The reaction O-H* + RuCp2 → O-Ru(C5H5)* + CpH (RuCp2 = bis(cyclopentadienyl)ruthenium) at a full inhibitor layer of acetic acid (bound by AcOH + OH* → C2H3O2* + H2O; 3.4 per nm²) on amorphous SiO₂ film surface with an areal OH density of 4.1/nm² (1.45 nm² periodic slab model) was studied in r2SCAN+rVV10 (remark: not checked against measurements; one patch of a glass that a learned potential made; the slab has a lower form), where its reaction energy with the products still adsorbed, referenced to the separated reactants equals 1.79 eV.